compound & system & theory & remark & base-10 logarithm of the per-site net rate in s⁻¹ at 150 °C, assuming no competing reactions & base-10 logarithm of the per-site net rate in s⁻¹ at 250 °C, assuming no competing reactions & base-10 logarithm of the per-site net rate in s⁻¹ at 350 °C, assuming no competing reactions \\
\hline
methylated a-SiO2 representing SiOCH, with surface densities of 2.8 nm⁻² for Si-CH3 and 1.4 nm⁻² for OH & reaction O-H* + Ru(acac)2(CO)2 → O-Ru(acac)(CO)2* + Hacac (Ru(acac)2(CO)2 = bis(acetylacetonato)dicarbonylruthenium) at a full inhibitor layer of (dimethylamino)trimethylsilane (bound by SiMe3(NMe2) + H* → SiC3H9* + C2H7N; 0.7 per nm²), 1.45 nm² cell, gas at 10 Pa & transition-state theory on HSE06-D3(BJ)//r²SCAN+rVV10 & not checked against measurements; from a constrained structure, not a true saddle; one patch of a glass that a learned potential made; the slab may have a lower form; the top may be a constrained point on the way into the layer; with estimated vibrations & -17.9 & -15.1 & -13.2 \\